First-principles data

perturbation theory (r2SCAN) run on Sn12CdTe10S3 (space group R3, No. 146), temperature: 300, bands: hse06, carriers: holes, doping: 19 finished: electronic dielectric constant supplied to AMSET = 26.1
perturbation theory (r2SCAN) run on BiAlNaSb3 (space group Pnma, No. 62), temperature: 600, bands: hse06, carriers: holes, doping: 19 finished: electronic dielectric constant supplied to AMSET = 14.9
perturbation theory (r2SCAN) run on PtRh3Y4SbTe3 (space group R3m, No. 160), temperature: 600, bands: hse06, carriers: holes, doping: 19 finished: electronic dielectric constant supplied to AMSET = 16.9
perturbation theory (r2SCAN) run on ordoñezite (zinc antimonate) finished: electronic dielectric constant supplied to AMSET = 4.2
perturbation theory (r2SCAN) run on AuAgAs2Te2 (space group P21/c, No. 14), temperature: 600, bands: hse06, carriers: holes, doping: 19 finished: electronic dielectric constant supplied to AMSET = 23.9
perturbation theory (r2SCAN) run on BeCu2GeS4 (space group I-42m, No. 121) finished: electronic dielectric constant supplied to AMSET = 7.9
perturbation theory (r2SCAN) run on Na2MgSi (space group P63/mmc), temperature: 600, bands: hse06, carriers: holes, doping: 19 finished: electronic dielectric constant supplied to AMSET = 13.6
perturbation theory (r2SCAN) run on ordered Mg0.5Cd0.5Sb2 (space group F222, No. 22), temperature: 600, bands: hse06, carriers: electrons, doping: 19 finished: electronic dielectric constant supplied to AMSET = 14.8
perturbation theory (r2SCAN) run on In3AsSe6 (space group P-1, No. 2) finished: electronic dielectric constant supplied to AMSET = 8.7
perturbation theory (r2SCAN) run on SiC4 (space group Pn-3m, No. 224), temperature: 900, bands: hse06, carriers: holes, doping: 19 finished: electronic dielectric constant supplied to AMSET = 3.3
perturbation theory (r2SCAN) run on GaSbO4 (gallium antimonate) (space group I41md, No. 109), temperature: 300, bands: hse06, carriers: electrons, doping: 19 finished: electronic dielectric constant supplied to AMSET = 4.1
perturbation theory (r2SCAN) run on AlBiTe (space group Pnma, No. 62), temperature: 600, bands: hse06, carriers: electrons, doping: 19 finished: electronic dielectric constant supplied to AMSET = 10.5
perturbation theory (r2SCAN) run on BiCuBa2 (space group Fm-3m, No. 225), temperature: 300, bands: hse06, carriers: electrons, doping: 19 finished: electronic dielectric constant supplied to AMSET = 22.7
perturbation theory (r2SCAN) run on TaHfCu6Te7I (space group R3m, No. 160), temperature: 300, bands: hse06, carriers: electrons, doping: 19 finished: electronic dielectric constant supplied to AMSET = 7.8
perturbation theory (r2SCAN) run on GaRbP2 (space group P21, No. 4), temperature: 900, bands: hse06, carriers: holes, doping: 19 finished: electronic dielectric constant supplied to AMSET = 6.3
perturbation theory (r2SCAN+U) run on Cu4Tl3KO4 (space group C2, No. 5), temperature: 300, bands: hse06, carriers: holes, doping: 19 finished: electronic dielectric constant supplied to AMSET = 6.2